Calculated properties

compound	system	functional	remark	result
reaction Mo((CH3)3CN)2(N(CH3)2)2* + O* → Mo((CH3)3CN)2(CH3NCH2)(N(CH3)2)* + OH* on Mo(321) precovered with 7.8 O per nm²	surface cell area 1.67 nm²	r2SCAN+rVV10//rev-vdW-DF2	the same calculation in rev-vdW-DF2 missed its lab check on clean surfaces' barriers; the layer rearranges into a higher form than its reference, and a lower one may exist; it may split as it lands	activation barrier from reactants adsorbed at infinite separation 2.01 eV
the reaction Pt(CH3)2(CO)2* + O* → Pt(CH3)2(CO)* + CO2* on Pt(111)	-	r2SCAN+rVV10//rev-vdW-DF2	the same calculation in rev-vdW-DF2 missed its lab check	activation barrier from reactants adsorbed at infinite separation 1.04 eV
reaction Cu(acac)* + H* → Cu* + Hacac* on Al/Cu-terminated θ-CuAl2(101)	Hacac: acetylacetone (enol), acac: acetylacetonate	rev-vdW-DF2	this method missed its lab check; the surface itself rearranges; a lower path, on which other bonds change too, may exist; an earlier saddle may be higher	activation barrier from reactants adsorbed at infinite separation 1.64 eV
Langmuir–Hinshelwood step Al(CH3CH(CH2)CH3)* + H* -> Al* + CH3CH(CH3)CH3* over Al-terminated Ni2Al3(10-11)	-	optB88-vdW//rev-vdW-DF2	the same calculation in rev-vdW-DF2 missed its lab check	activation barrier from reactants adsorbed at infinite separation 1.94 eV
reaction Ir(EtCp)(cod)* + O* → Ir(EtCp)* + cyclo[CH(O)CH2CH2CHCHCH2CH2CH]* on Ir(100)	cod: 1,5-cyclooctadiene	RPBE//rev-vdW-DF2	the path may rise further; only an estimate, as no saddle converged	activation barrier from reactants adsorbed at infinite separation 0.84 eV
the reaction W(C2H5)Cl4* + H* → WCl4* + C2H6* on W(110)	-	r2SCAN+rVV10//rev-vdW-DF2	the same calculation in rev-vdW-DF2 missed its lab check; only an estimate, as no saddle converged	activation barrier from reactants adsorbed at infinite separation 1.56 eV
the reaction Rh(CH2CHCH2)(CO)2* + O* → Rh(CH2CHCH)(CO)2* + OH* on Rh(111) precovered with 7.9 O per nm²	1.01 nm² cell	r2SCAN+rVV10//rev-vdW-DF2	the same calculation in rev-vdW-DF2 missed its lab check on clean surfaces' barriers; the layer rearranges into a higher form than its reference, and a lower one may exist; the search may have missed a lower arrangement of the layer; the slab's lower magnetic state isn't used	activation barrier from reactants adsorbed at infinite separation 1.74 eV; TS energy shift, covered minus clean surface, gas-referenced 2.57 eV
reaction Ru(cod)(CO)3* + O* → Ru(CO)3* + cyclo[CH(O)CH2CH2CHCHCH2CH2CH]* on Ru(0001) precovered with 7.5 O per nm²	1.59 nm² cell, cod: 1,5-cyclooctadiene	optB88-vdW//rev-vdW-DF2	the same calculation in rev-vdW-DF2 missed its lab check on clean surfaces' barriers; a ligand is bound by another atom than usual; the barrier may be far too high, as the path may not begin at the reactant's lowest pose; the path's real top is probably higher; only an estimate, as no saddle converged	activation barrier from reactants adsorbed at infinite separation 3.45 eV